Q: What does r2SCAN+rVV10 give for a gain peak (mostly the Se-H stretch of SeH bonded to Hf) in the infrared difference spectrum (after less before, reacting groups only, field normal to the surface, 20 cm-1 line width) of the step O-HfCl3* + H2Se → O-HfCl2(SeH)* + HCl (earlier: HfCl4 binds at O-H and loses Cl as HCl) on SiO2(101) (α-cristobalite, 4.9 single silanols/nm²) (cell area 1.6 nm²) (remark: such values missed their lab check in r2SCAN+rVV10; the product may have lower forms)?
A: The harmonic frequency ω is 2416 cm^-1.